CsKScInCl6 in R3
functional: DFT (r2SCAN)
density: 2.825 g/cm³
mean distance to the nearest neighbour: 2.725 Å
lattice constant a: 7.875 Å
lattice constant c: 17.87 Å
mean distance from Cs to its 9 nearest neighbours: 3.700 Å
mean distance from K to its 9 nearest neighbours: 3.586 Å